DFT results

formula; symmetry; system; method; remark; isotropic component of the germanium-73 hyperfine tensor [MHz]; uniaxial part (A∥ − A_iso)/2 of the Ge-73 hyperfine tensor [MHz]
cubic Y₂O₃; -; vacancy–germanium defect pair (V_Y–Ge_Y), charge -1, spin 1/2, on the Y site with 6 O at a mean 2.28 Å and the Y site with 6 O at a mean 2.28 Å, about C1 symmetry, nucleus: Ge with 4 O at 1.76 to 1.81 Å, part of the defect, 2.85 Å from the atom with the most spin; DD-PBE0 on HSE06 geometries; "this charge is never the stable one; the isotropic part lacks core polarization"; 1.73; 0.07
α-quartz GeO₂; P3₁21, trigonal; nitrogen–nitrogen defect pair (N_O–N_O), charge -1, spin 1/2, about C1 symmetry, nucleus: Ge with 3 O at 1.74 to 1.77 Å and 1 N at 1.81 Å, 1.81 Å from the atom with the most spin; hybrid DFT (HSE06); "this charge is never the stable one; the isotropic part lacks core polarization"; 22.2; 0.56
zinc-blende Si₀.₅Ge₀.₅; -; palladium on the silicon site, an ordered alloy, charge +1, spin 1/2, about C3v symmetry, nucleus: Ge with 4 Si at 2.40 Å, 3.86 Å from the atom with the most spin, mean of 3 alike; PBEsol on HSE06 geometries; "sensitive to the k-mesh; the isotropic part lacks core polarization"; -8.45; -1.74
monoclinic ZrO2; P21/c; C on O's site next to Ge on Zr's site, charge +1, spin 1/2, on the O site with 4 Zr at a mean 2.21 Å, about C1 symmetry, nucleus: Ge with 3 O at 1.78 to 1.81 Å and 1 C at 1.90 Å, part of the defect, 1.9 Å from the atom with the most spin; DD-PBE0 on HSE06 geometries; "this charge is never the stable one; the isotropic part lacks core polarization"; 28.0; -1.36
alpha-Ge; -; hydrogen at an interstitial site, at the measured lattice, charge 0, spin 1/2, about D3d symmetry, nucleus: Ge with 4 Ge at 2.45 Å, 6.95 Å from the atom with the most spin, mean of 6 alike; hybrid DFT (HSE06); "this charge is never the stable one; probably depends on the cell's size; the isotropic part lacks core polarization"; -3.32; -0.04